DFT results

1. GaTiZr2 in P4/mmm, No. 123: r2SCAN magnetization M 0.00 μB per atom